Simulation summary

LAK on r²SCAN geometries run on low-density amorphous InGaZnO4 (4.75 g/cm³), Zn atom (bonded to 4 O; 3.13 Å from the defect) at an O vacancy holding one H (charge +1; as H on metal; the missing O was bonded to 1 In, 1 Ga and 2 Zn; nearest metals Zn at 1.7 Å, Zn at 1.9 Å, Ga at 2.2 Å, In at 2.5 Å and Zn at 3.1 Å) (remark: such values missed their lab check; a learned potential made the glass) finished: ⁶⁷Zn quadrupolar coupling constant C_Q = 32.4 MHz